Computed values

compound  space group  method  average distance from Cd to its 6 nearest neighbors [angstrom]
Mg₂CdZnO₄  Pmm2  r²SCAN  2.268
thortveitite-type Cd₂V₂O₇  -  PBE  2.339